Computed values

Within ωB97M-V//ωB97X-D3(BJ), the gas-phase dissociation AlH2(tBu)⁺ → AlH2⁺ + tBu (remark: not checked against measurements) is found to have a ΔE of dissociation at 0 K of 1.88 eV.
the gas-phase dissociation Mn(OH)(CO)3⁺ → Mn(OH)(CO)2⁺ + CO was studied in ωB97M-V//ωB97X-D3(BJ) (remark: not checked against measurements; far from the other functionals), where its ΔE of dissociation at 0 K equals 0.64 eV.
the gas-phase dissociation GeMe2Et⁺ → GeMeEt⁺ + CH3 was studied in ωB97M-V//ωB97X-D3(BJ) (remark: not checked against measurements), where its ΔE of dissociation at 0 K equals 3.55 eV.
the gas-phase dissociation HfF4(AsH3)⁺ (in loosely held pieces) → HfF4 + AsH3⁺ was studied in ωB97M-V//ωB97X-D3(BJ) (remark: not checked against measurements), where its ΔE of dissociation at 0 K equals 0.41 eV.
the gas-phase dissociation IrCp(CO)(CNMe)⁻ → IrCp(CO)⁻ + CNMe (CNMe: methyl isocyanide) was studied in ωB97M-V//ωB97X-D3(BJ) (remark: not checked against measurements; the ion is at best metastable; a dipole-bound anion wouldn't show in this basis), where its ΔE of dissociation at 0 K equals 1.15 eV.
the gas-phase dissociation SnHEt2⁻ → SnEt2⁻ + H was studied in ωB97M-V//ωB97X-D3(BJ) (remark: not checked against measurements), where its ΔE of dissociation at 0 K equals 2.85 eV.
Within ωB97M-V//ωB97X-D3(BJ), gas-phase fragmentation of the CoOCl2⁻ anion to O⁻ and neutral CoCl2 (remark: not checked against measurements; unsure, as CCSD(T) disagrees; the double hybrid and the other functionals disagree) is found to have a ΔE of dissociation at 0 K of 4.54 eV.
I⁺ loss from the rearranged gas-phase NiI2⁺ ion to give NiI was studied in ωB97M-V//ωB97X-D3(BJ) (remark: not checked against measurements; includes a large, rough spin-orbit shift; the ion may have a lower form), where its ΔE of dissociation at 0 K equals 3.07 eV.
the gas-phase dissociation n-C4F9⁺ → C2F5 + C2F4⁺ (parent molecule: nonafluorobutyl radical) was studied in ωB97M-V//ωB97X-D3(BJ) (remark: not checked against measurements), where its ΔE of dissociation at 0 K equals 2.49 eV.
Within ωB97M-V//ωB97X-D3(BJ), the gas-phase dissociation TeHMe⁻ (in loosely held pieces) → TeH⁻ + CH3 (remark: not checked against measurements; the ion is at best metastable) is found to have a ΔE of dissociation at 0 K of 0.10 eV.
Within ωB97M-V//ωB97X-D3(BJ), the gas-phase dissociation BCl2(OPh)⁻ → BCl(OPh) + Cl⁻ (remark: not checked against measurements) is found to have a ΔE of dissociation at 0 K of 1.67 eV.
the gas-phase dissociation IrClBr2⁺ → IrClBr⁺ + Br was studied in ωB97M-V//ωB97X-D3(BJ) (remark: not checked against measurements; a ground state's spin is unsure), where its ΔE of dissociation at 0 K equals 2.29 eV.
the gas-phase dissociation Et2S⁺ → CH3CHSCH2CH3⁺ + H (parent molecule: diethyl sulfide) was studied in ωB97M-V//ωB97X-D3(BJ) (remark: not checked against measurements), where its ΔE of dissociation at 0 K equals 1.87 eV.
Within ωB97M-V//ωB97X-D3(BJ), gas-phase NH2 elimination from GaCl(NH2)⁻ yielding GaCl⁻ (remark: not checked against measurements) is found to have a ΔE of dissociation at 0 K of 3.47 eV.
gas-phase fragmentation of the CH2CHO⁻ anion to O⁻ and neutral C2H3 (parent molecule: vinoxy radical) was studied in ωB97M-V//ωB97X-D3(BJ) (remark: not checked against measurements), where its ΔE of dissociation at 0 K equals 5.82 eV.
the gas-phase dissociation InMe(PH3)⁻ → In(PH3)⁻ + CH3 was studied in ωB97M-V//ωB97X-D3(BJ) (remark: not checked against measurements; more diffuse functions might bind the anion more), where its ΔE of dissociation at 0 K equals 2.06 eV.
the Ru + Cl⁻ dissociation channel of gas-phase RuCl⁻ was studied in ωB97M-V//ωB97X-D3(BJ) (remark: not checked against measurements; includes a large, rough spin-orbit shift; an atom's spin-orbit lowering may be too small), where its ΔE of dissociation at 0 K equals 1.60 eV.
Within ωB97M-V//ωB97X-D3(BJ), WSCl3⁺ formation from gaseous WSCl4⁺ by neutral loss of Cl (remark: not checked against measurements) is found to have a ΔE of dissociation at 0 K of 0.59 eV.
Within ωB97M-V//ωB97X-D3(BJ), the gas-phase dissociation NEtMe⁺ (rearranged) → C2H5⁺ + NMe (parent molecule: ethylmethylaminyl radical) (remark: not checked against measurements) is found to have a ΔE of dissociation at 0 K of 5.90 eV.
the gas-phase dissociation TiMeF⁺ → TiMe⁺ + F was studied in ωB97M-V//ωB97X-D3(BJ) (remark: not checked against measurements), where its ΔE of dissociation at 0 K equals 5.46 eV.
the gas-phase dissociation AcOnBu⁺ (rearranged) → CH3CH2CH2CH2O⁺ (rearranged) + CH3CO (parent molecule: butyl acetate) was studied in ωB97M-V//ωB97X-D3(BJ) (remark: not checked against measurements), where its ΔE of dissociation at 0 K equals 1.33 eV.
Within ωB97M-V//ωB97X-D3(BJ), the gas-phase dissociation SiH(OEt)2⁻ → SiH(OEt) + OEt⁻ (remark: not checked against measurements) is found to have a ΔE of dissociation at 0 K of 2.97 eV.
the gas-phase dissociation CF3CF2CHF2⁻ (much stretched) → CHF2CF2 + CF3⁻ (parent molecule: 1,1,1,2,2,3,3-heptafluoropropane) was studied in ωB97M-V//ωB97X-D3(BJ) (remark: not checked against measurements; the ion is at best metastable), where its ΔE of dissociation at 0 K equals 2.03 eV.
Within ωB97M-V//ωB97X-D3(BJ), the gas-phase dissociation Ca(OH)2⁺ → Ca(OH) + OH⁺ (remark: not checked against measurements) is found to have a ΔE of dissociation at 0 K of 8.77 eV.
Within ωB97M-V//ωB97X-D3(BJ), the Nb + Br⁻ dissociation channel of gas-phase NbBr⁻ (remark: not checked against measurements; a ground state's spin is unsure) is found to have a ΔE of dissociation at 0 K of 1.72 eV.
the gas-phase dissociation WF6(NHMe2)⁻ (in loosely held pieces) → WF6⁻ + HNMe2 was studied in ωB97M-V//ωB97X-D3(BJ) (remark: not checked against measurements), where its ΔE of dissociation at 0 K equals 0.27 eV.
Within ωB97M-V//ωB97X-D3(BJ), the fragmentation pathway [CHCl2Br]⁺ → CCl2Br + [H]⁺ (gas phase) (remark: not checked against measurements) is found to have a ΔE of dissociation at 0 K of 6.89 eV.
the gas-phase dissociation Ta(NtBu)(NMe2)2⁺ → Ta(NtBu)(NMe2)⁺ + NMe2 was studied in ωB97M-V//ωB97X-D3(BJ) (remark: not checked against measurements), where its ΔE of dissociation at 0 K equals 4.10 eV.
the reaction RuCl(OH)⁺(g) → RuCl⁺(g) + OH(g) was studied in ωB97M-V//ωB97X-D3(BJ) (remark: not checked against measurements), where its ΔE of dissociation at 0 K equals 2.75 eV.
Within ωB97M-V//ωB97X-D3(BJ), the gas-phase dissociation PHEt⁻ → PEt + H⁻ (remark: not checked against measurements) is found to have a ΔE of dissociation at 0 K of 3.48 eV.
Within ωB97M-V//ωB97X-D3(BJ), the gas-phase dissociation SnMe3F⁺ → SnMe3⁺ + F (remark: not checked against measurements) is found to have a ΔE of dissociation at 0 K of 2.41 eV.
the gas-phase dissociation HfCp(OH)2⁺ → HfCp(OH) + OH⁺ was studied in ωB97M-V//ωB97X-D3(BJ) (remark: not checked against measurements; spin-contaminated), where its ΔE of dissociation at 0 K equals 12.61 eV.